Computed values

At the r2SCAN meta-GGA level, tetragonal ScTi2Al5 intermetallic [I4/mmm, No. 139] shows a K_0 of 104 GPa.

According to r2SCAN+rVV10, La6Bi2Sb3Te [C2/m] has a La 5d contribution to N(E_F) in states per eV per La atom of 0.34, a La 4f contribution to N(E_F) in states per eV per La atom of 0.046, a Bi 6s contribution to N(E_F) in states per eV per Bi atom of 0.001, a Bi 6p contribution to N(E_F) in states per eV per Bi atom of 0.066, a Sb 5s contribution to N(E_F) in states per eV per Sb atom of 0.001 and a Sb 5p contribution to N(E_F) in states per eV per Sb atom of 0.054.

According to r2SCAN shifted to the HSE06 gap, rhombohedral rubidium lithium osmium oxide (RbLi6OsO6) [R-3m, No. 166] has an ordinary refractive index at 589 nm of 1.99 and a refractive index at 589 nm for light polarized along c of 1.94.

According to r2SCAN+rVV10, Co(C2H8N2)(C2O4) [P-1] has a K_0 of 36 GPa.

At the r2SCAN meta-GGA level, Ca4Zn3Si [Pmm2] shows an imaginary part of the dielectric constant due to interband transitions at 3 eV of 6.0 and an imaginary part of the dielectric constant due to interband transitions at 5 eV of 5.1.

According to HSE06 hybrid DFT, monoclinic lead tin chloride (Pb2SnCl8) [C2/m, No. 12] has a theoretical minimum direct energy gap of 3.45 eV, a theoretical band gap in the presence of spin-orbit coupling of 3.32 eV and a theoretical direct band gap with SOC of 3.32 eV.

According to r2SCAN meta-GGA, orthorhombic Fe2ZrGa intermetallic [Pmma, No. 51] has a Zr-site V_zz of -6.15 ×10²¹ V/m², a quadrupole asymmetry parameter for zirconium of 1, a magnitude of the Zr quadrupole coupling constant of 26.2 MHz, a highest nuclear quadrupole resonance frequency of zirconium of 6.92 MHz, a Ga-site V_zz of 6.51 ×10²¹ V/m² and a quadrupole asymmetry parameter for gallium of 0.56.

At the r2SCAN meta-GGA level, tetragonal FePtAl2 intermetallic [P4/mmm, No. 123] shows a lightness (L*) of 75, a CIELAB a* of -5, a CIELAB b* (+ yellow, − blue) of 5 and a C* (CIELAB color) of 7.

At the HSE06 hybrid DFT level, tetragonal MgHfPd2Bi2 intermetallic [I-42d, No. 122] shows a theoretical band gap in the presence of spin-orbit coupling of 0.00 eV.

At the r2SCAN meta-GGA level, trigonal Zr3MoRh2 intermetallic [P-3m1, No. 164] shows a volume-specific absorption cross-section σ_abs/V of a small sphere in H₂O (400–700 nm) of 11 μm²/μm³ and a volume-specific absorption cross-section σ_abs/V of a small sphere in H₂O (700–1350 nm) of 3.8 μm²/μm³.

According to r2SCAN meta-GGA, cubic barium lutetium niobium oxide (Ba2LuNbO6) [Fm-3m, No. 225] has a number of electrons in occupied 4d states per Nb atom of 2.6, an occupied Nb 4d band center relative to the valence band maximum of -3.33 eV, a number of electrons in occupied 2p states per O atom of 5.1 and an occupied O 2p band center relative to the valence band maximum of -1.80 eV.

At the r2SCAN shifted to the HSE06 gap with spin–orbit coupling level, monoclinic strontium silver bismuth telluride (SrAgBiTe3) [P21/m, No. 11] shows a long-wavelength limit of the optical refractive index n_∞ of 3.68, an ion-clamped dielectric constant of 13.5, a n(589 nm) of 4.28, a long-wavelength refractive-index anisotropy of 0.254, a Δn(589 nm) of 0.783 and a direct absorption onset at α = 1 μm⁻¹ of 0.94 eV.

According to r2SCAN meta-GGA, monoclinic AgMgGe2O6 [C2/c, No. 15] has an effective mass of electrons along the crystallographic b axis of 8.4 m₀, an effective electron mass at 14° to the ab-plane normal of 12 m₀ and an electron m* at 14° relative to the a axis of 23 m₀.

According to r2SCAN meta-GGA, Sc12Cu6Sn [Im-3] has a number of electrons in occupied 3d states per Sc atom of 1.9, a barycentre of the filled part of the Sc 3d band referenced to the Fermi energy of -1.54 eV, a number of electrons in occupied 3d states per Cu atom of 9.6, a barycentre of the filled part of the Cu 3d band referenced to the Fermi energy of -3.82 eV, a number of electrons in occupied 5s states per Sn atom of 1.4 and a barycentre of the filled part of the Sn 5s band referenced to the Fermi energy of -8.19 eV.

At the r2SCAN+rVV10 level, cubic K2IrBr6 shows a magnetic polarization J of 0.044 T and a degree of spin polarisation at the Fermi energy of -99 %.

According to r2SCAN meta-GGA, tetragonal MnPd12In3 intermetallic [P4/mmm, No. 123] (remark: metallic, and in good metals electrons carry most of the heat) has a K/μ of 3.64, a v_l of 4.45 km s⁻¹, a shear sound velocity of 2.00 km s⁻¹, a v_m of 2.25 km s⁻¹, a T_D of 268 K and a minimum lattice contribution to the thermal conductivity of 0.75 W m-1 K-1.

According to r2SCAN meta-GGA, tetragonal barium actinium beryllium sulfide (BaAc2BeS5) [I4/mcm, No. 140] has a Ba-site V_zz of -5.01 ×10²¹ V/m², a quadrupole asymmetry parameter for barium of 0.00, a magnitude of the Ba quadrupole coupling constant of 28.6 MHz, a highest nuclear quadrupole resonance frequency of barium of 14.3 MHz, a Be-site V_zz of -0.075 ×10²¹ V/m² and a quadrupole asymmetry parameter for beryllium of 0.00.

According to r2SCAN meta-GGA, tetragonal Li2AgSn2 intermetallic [I41/amd, No. 141] has a ρλ product along the least favorable axis of 30.9 ×10⁻¹⁶ Ω m².

At the r2SCAN meta-GGA level, orthorhombic Cu2AsTeSe2 [Cmc21, No. 36] shows a magnitude of the As quadrupole coupling constant of 76.2 MHz, a highest nuclear quadrupole resonance frequency of arsenic of 39.5 MHz, a Te-site V_zz of 43.4 ×10²¹ V/m², a quadrupole asymmetry parameter for tellurium of 0.41, a Se-site V_zz of 29.2 ×10²¹ V/m² and a quadrupole asymmetry parameter for selenium of 0.16.

At the r2SCAN+rVV10 level, monoclinic bismuth sulfide (BiS) [Cm, No. 8] shows an average QTAIM charge of Bi of 0.92 e and an average QTAIM charge of S of -0.92 e.

According to r2SCAN meta-GGA, Zr5TaSi4 [P4/m] has an unscreened intraband plasma energy of 3.68 eV, a lowest plasmon energy of 18.25 eV, a solar absorptance α_s (opaque) of 47 %, a visible transmittance T_vis at a film thickness of 10 nm of 26 %, a hyperbolic bandwidth of 0.00 eV and a mean interband ε″ (800–2500 nm) of 28.

At the r2SCAN+rVV10 level, Sr2CaS3 [P-3m1] shows an effective mass of electrons of 0.42 m₀.

According to r2SCAN meta-GGA, monoclinic silver magnesium fluoride (Ag3MgF6) [P21/c, No. 14] has an effective mass of electrons along the crystallographic b axis of 5.3 m₀ and an electron m* at 6° relative to the a axis of 27 m₀.

According to r2SCAN+U, monoclinic copper vanadium oxide (Cu2V2O7) [C2/m, No. 12] has a shortest V–O distance of 1.67 Å and a shortest Cu–O distance of 1.91 Å.